* monoclinic WMoGeSi3 (#8): r2SCAN heat of formation -0.3 eV atom⁻¹
* Ni3Sn2Sb2 (Cm): PET-OMat-S (machine-learned potential) heat of formation -0.2 eV atom⁻¹